DFT results

| Formula | System | Theory | Remark | Result |
|---|---|---|---|---|
| free-standing cubic (P4̄3m) HfO₂(111) slab with 5 cation layers | at -4.5% biaxial strain, bare, held to its symmetry | PBEsol on r2SCAN+rVV10 geometries | not checked against measurements; keeps its phase only while its symmetry is held | surface energy (mean of both faces, relative to the equally strained crystal) 0.77 J/m2; energy relative to the bulk monoclinic (P21/c) phase without strain 447.0 meV per cation; vacuum level at the polarization's positive face minus that at its negative face 0.33 eV |
| m-ZrO₂ (100) slab in vacuum (P21/c, 2 cation layers) | pristine surface | r2SCAN on r2SCAN+rVV10 geometries | not checked against measurements | surface energy (mean of both faces) 1.60 J/m2; energy relative to the bulk monoclinic (P21/c) phase 1386.6 meV per cation; magnitude of the difference between its faces' vacuum levels 0.00 eV |